Within PBE+D3(BJ), an atomically thin sheet of SnSSe (space group Cm) (thickness 1 layer) (remark: doubtful) is found to have an EA of 5.2 eV.